First-principles data

rev-vdW-DF2 run on reaction Al(CH3)3* → Al(CH3)2* + CH3* on Rh(211) precovered with 1.7 acac per nm², 1.78 nm² cell, acac: acetylacetonate (remark: this method missed its lab check on clean surfaces' barriers; any barrier to entering the layer is left out; only an estimate, as no saddle converged) finished: transition-state energy referenced to the vapour-phase reactant = -2.24 eV
r2SCAN+rVV10//rev-vdW-DF2 run on reaction Ru(CH2CHCH2)2(cod)* → Ru(CH2CHCH2)(CH2CCH2)(cod)* + H* on Ru(0001) precovered with 1.9 CH2CHCH2 per nm², 1.59 nm² cell, cod: 1,5-cyclooctadiene (remark: the same calculation in rev-vdW-DF2 missed its lab check on clean surfaces' barriers; any barrier to entering the layer is left out) finished: transition-state energy referenced to the vapour-phase reactant = -0.88 eV
RPBE//rev-vdW-DF2 run on bond-breaking step H2O* → OH* + H* on chlorine-precovered molybdenum (321), 7.2 Cl nm⁻², supercell area of 1.11 nm² (remark: any barrier to entering the layer is left out) finished: transition-state energy referenced to the vapour-phase reactant = 0.32 eV
rev-vdW-DF2 run on the reaction SiH3N(CH3)2* → N(CH3)2* + SiH3* on Si-terminated PtSi(011) (axes b < a < c) precovered with 3.8 PF3 per nm², 1.58 nm² cell (remark: this method missed its lab check on clean surfaces' barriers; the barrier may be far too high, as the path may not begin at the reactant's lowest pose; counts from the reactant's rearranged layer; the top may be too high, as its layer is in a higher form than the reactant's; any barrier to entering the layer is left out) finished: transition-state energy referenced to the vapour-phase reactant = -0.23 eV